Calculated properties

Within LAK, a sheet of 12R-PbI2 [R-3m] (3 layers) is found to have an ionisation energy of 6.41 eV. The (11-20) surface of CuInS2 [P63/mmc] (5.9 Å film) was studied in DFT (PBE), where its ionisation energy equals 5.53 eV. Experimentally, CuInS2 (I-42d) has an ionisation energy of 5.05 eV. A (100)-cut slab of germanium(II) telluride (about 12 Å thick, with Pb for the outermost Ge) was studied in rev-vdW-DF2, where its ionisation energy equals 4.10 eV. The (100) surface of HfGeO4 [Cmmm] (13.1 Å film) was studied in HSE06@PBE, where its ionisation energy equals 9.20 eV. The (111) surface of diamond cubic Si [Fd-3m] (6.3 Å film, hydrogen-capped) was studied in hybrid DFT (HSE06), where its ionisation energy equals 5.35 eV. The (110) surface of ScB2N3 [C2/m] (7.6 Å film) was studied in DFT (r2SCAN), where its ionisation energy equals 5.11 eV. Within DFT (PBEsol), a matlockite PbFCl(1 0 0) slab [P4/nmm] (10.0 Å film) is found to have an ionisation energy of 6.23 eV. Within r2SCAN+rVV10, a two-dimensional (2D) nanosheet of Bi4S3Te3 [Cm] (2 layers) (remark: doubtful) is found to have an ionisation energy of 4.85 eV.